Compound; Symmetry; System; Theory; Remark; Result
monoclinic hafnia; P21/c, No. 14; tungsten interstitial, net spin moment: 0 μB for charge 0, 1 μB for charge -1; HISS; "the spin is unsure; a lower electronic state was found; from an extrapolated curve; such barriers missed their lab check, and real ones can be far lower"; Marcus capture barrier (electron capture at charge 0) 0.07 eV
monoclinic zirconium dioxide; P21/c, No. 14; iron at the zirconium position, net spin moment: 5 μB for charge +1, 4 μB for charge 0; DD-r²SCAN; "the spin is unsure; a lower electronic state was found; other motions may carry the capture; from an extrapolated curve; such barriers missed their lab check, and real ones can be far lower"; Marcus capture barrier (electron capture at charge +1) 2.36 eV
wurtzite GaN; P63mc; Al on Ga's site next to a vacancy of N, net spin 0 μB at charge +3 and 1 μB at charge +2; HISS; "one charge is never the lowest (negative U); the pair isn't bound at some charges; such barriers missed their lab check, and real ones can be far lower"; "Marcus capture barrier (electron capture at charge +3) 0.91 eV; classical capture barrier from the configuration-coordinate curves (hole capture at charge +2) 0.00 eV; Marcus capture barrier (hole capture at charge +2) 0.00 eV"
HfZrO4; Pc; Fe on Hf's site, net spin 4 μB at charge +2 and 5 μB at charge +1, in a metastable form at charge +2; HSE06; "the same atoms are lower as another defect; may be a broken-symmetry spin state; the spin is unsure; the host also self-traps holes; from an extrapolated curve; such barriers missed their lab check, and real ones can be far lower"; Marcus capture barrier (hole capture at charge +1) 0.12 eV
quartz (silica); P3221, No. 154; phosphorus–tin defect pair (P_Si–Sn_Si), net spin moment: 0 μB for charge +1, 1 μB for charge 0; DD-r²SCAN; "other motions may carry the capture; one vibration describes it poorly; such barriers missed their lab check, and real ones can be far lower"; Marcus capture barrier (electron capture at charge +1) 0.34 eV